First-principles data

When RbF3 (Cmcm) is calculated with r2SCAN+rVV10, the computed E$_{g}$ is 2.54 eV.

When In$_{3}$AsSe$_{3}$ (#160) is calculated with HSE06+D3, the computed E$_{g}$ is 0.17 eV.

When BaCu$_{2}$O$_{2}$ (#141) is calculated with HSE06 hybrid DFT, the computed E$_{g}$ is 2.58 eV.

When RbNaZnTe2 (C2/c) is calculated with HSE06 hybrid DFT, the computed E$_{g}$ is 2.72 eV.